Calculated properties

[HSE06 hybrid DFT] Ca1 Ga5 Pt1 [No. 123], substitutional Cd on the Ga site (Cd(Ga)) (12-fold site), 1-in-20 replacement: electronic density of states near the Fermi level (within about 0.4 eV) = 0.257 states/eV per atom